Calculated properties

rVV10 gives triclinic CsVOBr3Cl in P1 an elastic-constant Debye temperature T_D of 130.4 K. DFT-PBEsol gives WTiV2C4 in Pmm2 an elastic-constant Debye temperature T_D of 569.6 K. DFT-PBEsol predicts that tetragonal LiCuGa2Se4 in I-42m has an elastic-constant Debye temperature T_D of 259.6 K. DFT-HSE06 gives tetragonal Rb2TeBr4I2 in I4/m an elastic-constant Debye temperature T_D of 91.61 K.